According to r²SCAN, Ti3Co5Al2 (space group P4/mmm) (+2.4% biaxial strain in the (001) plane, other dimensions held) (remark: doubtful) has a net spin moment of 0.3 μB per atom.

At the BEEF-vdW level, Li3VSe4 (space group Imm2) shows a net spin moment of 0.1 μB per atom.

According to r²SCAN+rVV10, BaCaMnO4 (space group I4mm, no. 107) (uniaxial [001] strain of +1%) has a net spin moment of 0.0 μB per atom.

According to WC, TiFeNi2 (space group I4/mmm, no. 139) has a net spin moment of 0.6 μB per atom.

According to PBEsol, Mn4HgO5 (space group I4/m, no. 87) (ferromagnetic (001) sheets with alternating magnetization) has a net spin moment of 0.0 μB per atom.

According to optB86b-vdW, Co4Pd3Ni3 (space group P3m1, no. 156) has a net spin moment of 1.0 μB per atom.

At the SCAN+rVV10 level, Co2Ag3Al3 (space group P4/mmm) (at 2.5 GPa) shows a net spin moment of 0.3 μB per atom.

According to r²SCAN-L, FeGe2 (space group I4/mcm, no. 140) has a net spin moment of 0.4 μB per atom.